Simulation summary

gaseous WF5(OSiMe3)⁻ (doublet, anion of: pentafluoro(trimethylsiloxo)tungsten) was studied in ωB97X-D3(BJ), where its shortest W–F bond length (central atom to ligand) equals 1.882 angstrom, its longest centre–ligand distance r_max(W–F) equals 1.949 angstrom, its W–O distance equals 1.874 angstrom, its smallest F–W–F bond angle equals 88 °, its largest fluorine–tungsten–fluorine bond angle equals 179 ° and its minimum bond angle θ(F–W–O) equals 88 °. Within ωB97X-D3(BJ), gaseous WF5(NH2)⁻ (doublet, anion of: amidopentafluorotungsten) is found to have a shortest W–F bond length (central atom to ligand) of 1.885 angstrom, a longest centre–ligand distance r_max(W–F) of 1.964 angstrom, a W–N distance of 1.960 angstrom, a smallest F–W–F bond angle of 85 °, a largest fluorine–tungsten–fluorine bond angle of 177 ° and a minimum bond angle θ(F–W–N) of 88 °. gaseous WF3(NH2)⁻ (doublet, anion of: amidotrifluorotungsten) was studied in ωB97X-D3(BJ), where its shortest W–F bond length (central atom to ligand) equals 1.926 angstrom, its longest centre–ligand distance r_max(W–F) equals 1.941 angstrom, its W–N distance equals 1.963 angstrom, its smallest F–W–F bond angle equals 93 °, its largest fluorine–tungsten–fluorine bond angle equals 173 ° and its minimum bond angle θ(F–W–N) equals 88 °.